RPBE predicts that Si diffusion along the Σ19 (116)[1-10] symmetric tilt grain boundary in bcc W (remark: the same calculation in r2SCAN missed its lab check) has an E_seg relative to the most stable bulk W site (negative = bound) of -2.05 eV.

DFT-r2SCAN predicts that F transport along the coincidence interface of W(110) with TiN(111), N-terminated (domain-matched at 14:13 surface unit cells, 0.8° twist, TiN carrying strains of 0.8% and -2.2%) (remark: this method missed its lab check; an idealized interface; metastable, as the host can rebuild around the defect) has an E_seg relative to the most stable bulk W site (negative = bound) of -3.82 eV.